Computed values

LaFe2SnO6 in P1
functional: r2SCAN+U
Bader volume averaged over La sites: 18.0 Å3
Bader volume averaged over Fe sites: 8.8 Å3
Bader volume averaged over Sn sites: 10.7 Å3
Bader volume averaged over O sites: 12.9 Å3

C3H12Ga2N2Se7 in P2_1
functional: r2SCAN+rVV10
Bader volume averaged over N sites: 12.8 Å3
Bader volume averaged over H sites: 4.7 Å3
Bader volume averaged over Ga sites: 14.0 Å3
Bader volume averaged over C sites: 8.0 Å3
Bader volume averaged over Se sites: 34.2 Å3

SrAg2MnBr8 in P2/m
functional: r2SCAN+U+rVV10
Bader volume averaged over Ag sites: 18.9 Å3
Bader volume averaged over Sr sites: 18.9 Å3
Bader volume averaged over Mn sites: 11.5 Å3
Bader volume averaged over Br sites: 34.6 Å3

BPN3H9 in P21/c
functional: r2SCAN+rVV10
Bader volume averaged over B sites: 3.9 Å3
Bader volume averaged over P sites: 8.7 Å3
Bader volume averaged over N sites: 18.0 Å3
Bader volume averaged over H sites: 6.2 Å3

Tl2UCl6 in P21/c
functional: r2SCAN+U
Bader volume averaged over Tl sites: 32.4 Å3
Bader volume averaged over U sites: 18.8 Å3
Bader volume averaged over Cl sites: 34.1 Å3

Ba2SrSbN in P4/mmm
functional: r2SCAN+rVV10
Bader volume averaged over Ba sites: 28.3 Å3
Bader volume averaged over Sr sites: 21.5 Å3
Bader volume averaged over Sb sites: 57.9 Å3
Bader volume averaged over N sites: 20.1 Å3

La6Sb5Te in C2/m
functional: r2SCAN+rVV10
Bader volume averaged over La sites: 24.5 Å3
Bader volume averaged over Sb sites: 44.9 Å3
Bader volume averaged over Te sites: 43.8 Å3

La6SnSe3S2 in C2/m
functional: r2SCAN+rVV10
Bader volume averaged over La sites: 23.6 Å3
Bader volume averaged over Sn sites: 39.9 Å3
Bader volume averaged over Se sites: 33.5 Å3
Bader volume averaged over S sites: 29.6 Å3

Ga2SiF6 in Pnnm
functional: r2SCAN meta-GGA
Bader volume averaged over Ga sites: 25.4 Å3
Bader volume averaged over Si sites: 2.3 Å3
Bader volume averaged over F sites: 14.7 Å3

NiPt3 in C2/m
functional: r2SCAN meta-GGA
Bader volume averaged over Ni sites: 10.2 Å3
Bader volume averaged over Pt sites: 15.8 Å3

AsSe6IF6 in P2/c
functional: r2SCAN+rVV10
Bader volume averaged over As sites: 5.0 Å3
Bader volume averaged over Se sites: 27.5 Å3
Bader volume averaged over I sites: 37.7 Å3
Bader volume averaged over F sites: 15.3 Å3

Tl2OsI2Br4 in C2/m
functional: r2SCAN+rVV10
Bader volume averaged over Tl sites: 30.6 Å3
Bader volume averaged over Os sites: 16.1 Å3
Bader volume averaged over I sites: 39.2 Å3
Bader volume averaged over Br sites: 32.1 Å3

BeTe in P4_2/mnm
functional: r2SCAN meta-GGA
Bader volume averaged over Be sites: 3.1 Å3
Bader volume averaged over Te sites: 44.5 Å3

Mn3CrSe6 in R-3
functional: r2SCAN meta-GGA
Bader volume averaged over Mn sites: 11.1 Å3
Bader volume averaged over Cr sites: 11.0 Å3
Bader volume averaged over Se sites: 27.7 Å3

Sr3GaP3 in Pnma
functional: r2SCAN+rVV10
Bader volume averaged over Sr sites: 19.8 Å3
Bader volume averaged over Ga sites: 16.1 Å3
Bader volume averaged over P sites: 35.5 Å3

AcRhSnO6 in P-31c
functional: r2SCAN meta-GGA
Bader volume averaged over Rh sites: 10.2 Å3
Bader volume averaged over Ac sites: 22.8 Å3
Bader volume averaged over Sn sites: 10.1 Å3
Bader volume averaged over O sites: 14.7 Å3

Rh2SiSb in Pmc2_1
functional: r2SCAN meta-GGA
Bader volume averaged over Rh sites: 17.6 Å3
Bader volume averaged over Si sites: 12.6 Å3
Bader volume averaged over Sb sites: 18.3 Å3

Al3O3N in Pnma
functional: r2SCAN meta-GGA
Bader volume averaged over Al sites: 3.4 Å3
Bader volume averaged over O sites: 12.8 Å3
Bader volume averaged over N sites: 14.9 Å3

Sr2MgPt7P3 in I-4m2
functional: r2SCAN meta-GGA
Bader volume averaged over Sr sites: 15.8 Å3
Bader volume averaged over Mg sites: 5.2 Å3
Bader volume averaged over Pt sites: 20.8 Å3
Bader volume averaged over P sites: 15.0 Å3

ScFe4Ge2 in P4_2/mnm
functional: r2SCAN meta-GGA
Bader volume averaged over Sc sites: 11.3 Å3
Bader volume averaged over Fe sites: 12.6 Å3
Bader volume averaged over Ge sites: 18.8 Å3

MnAu8Zn5 in I-4
functional: r2SCAN meta-GGA
Bader volume averaged over Mn sites: 11.8 Å3
Bader volume averaged over Au sites: 21.0 Å3
Bader volume averaged over Zn sites: 11.7 Å3

Sn3GeSe4 in P2/c
functional: r2SCAN+rVV10
Bader volume averaged over Sn sites: 23.6 Å3
Bader volume averaged over Ge sites: 19.8 Å3
Bader volume averaged over Se sites: 29.6 Å3

CaGa2S4 in Fddd
functional: r2SCAN meta-GGA
Bader volume averaged over Ca sites: 14.3 Å3
Bader volume averaged over Ga sites: 12.1 Å3
Bader volume averaged over S sites: 28.8 Å3

H9Si3N in P-1
functional: r2SCAN+rVV10
Bader volume averaged over N sites: 19.1 Å3
Bader volume averaged over H sites: 12.6 Å3
Bader volume averaged over Si sites: 5.3 Å3

LaCuOTe in P4/nmm
functional: r2SCAN meta-GGA
Bader volume averaged over La sites: 20.0 Å3
Bader volume averaged over Cu sites: 14.8 Å3
Bader volume averaged over O sites: 13.6 Å3
Bader volume averaged over Te sites: 33.4 Å3

Cs6MnTe4 in P6_3mc
functional: r2SCAN+rVV10
Bader volume averaged over Cs sites: 41.7 Å3
Bader volume averaged over Mn sites: 17.5 Å3
Bader volume averaged over Te sites: 58.5 Å3

AgZn in Cmcm
functional: r2SCAN meta-GGA
Bader volume averaged over Ag sites: 17.6 Å3
Bader volume averaged over Zn sites: 13.6 Å3

ScZrPdAu in F-43m
functional: r2SCAN meta-GGA
Bader volume averaged over Sc sites: 10.9 Å3
Bader volume averaged over Zr sites: 14.6 Å3
Bader volume averaged over Pd sites: 23.9 Å3
Bader volume averaged over Au sites: 26.5 Å3

Ba2Ga3Al4Si in P-4m2
functional: r2SCAN meta-GGA
Bader volume averaged over Ba sites: 25.9 Å3
Bader volume averaged over Ga sites: 28.3 Å3
Bader volume averaged over Al sites: 14.8 Å3
Bader volume averaged over Si sites: 28.9 Å3

La6SbAs2Te3 in C2/m
functional: r2SCAN+rVV10
Bader volume averaged over La sites: 24.1 Å3
Bader volume averaged over Sb sites: 42.5 Å3
Bader volume averaged over As sites: 36.4 Å3
Bader volume averaged over Te sites: 43.1 Å3

Ca3In2Sn3 in Cmcm
functional: r2SCAN meta-GGA
Bader volume averaged over Ca sites: 16.3 Å3
Bader volume averaged over In sites: 31.4 Å3
Bader volume averaged over Sn sites: 39.2 Å3

Zr2Ni2Zn in P4/mbm
functional: r2SCAN meta-GGA
Bader volume averaged over Zr sites: 14.2 Å3
Bader volume averaged over Ni sites: 16.9 Å3
Bader volume averaged over Zn sites: 17.9 Å3